Calculated properties

1. ordered In0.2Ga0.8As0.8Sb0.2 (No. 44): HSE06 hybrid DFT computed largest energy gap near the Fermi level 0.605 eV, computed HOMO-LUMO energy gap ΔEHL 0.605 eV
2. F8 Hf1 Sn2, atomically thin sheet: HSE06 hybrid DFT computed largest energy gap near the Fermi level 5.863 eV, computed HOMO-LUMO energy gap ΔEHL 5.863 eV
3. 2H-WTe2 (P63/mmc), Sc substituting for W, 1 in 8: DD-RSH-CAM computed largest energy gap near the Fermi level 0.237 eV, computed HOMO-LUMO energy gap ΔEHL 0.237 eV; vs experimental value: WTe2 (1T', 6-layer polytype): band gap 0.06 eV (quantum spin Hall monolayer on bilayer graphene/6H-SiC, ARPES)
4. ramsdellite TiO2 (Pnma), Lu substituting for Ti, 1 in 8: HSE06 hybrid DFT computed largest energy gap near the Fermi level 2.433 eV, computed HOMO-LUMO energy gap ΔEHL 2.433 eV, net spin magnetization integrated over the cell 1 μ_B, largest local spin magnetic moment μ_spin 0.739 μ_B; vs experimental value: undoped TiO2 (anatase, I41/amd): band gap 3.2 eV (bulk value)